Simulation summary

## rhombohedral FeO₆Sc₃ (#148)
PBEsol results
remark: not the ground state
formation enthalpy: -3.01 eV per atom

## La2Pt2SiGe3 (Amm2), -3% uniaxial strain along [001]
PBEsol results
remark: doubtful
E_strain: 7.421 meV per atom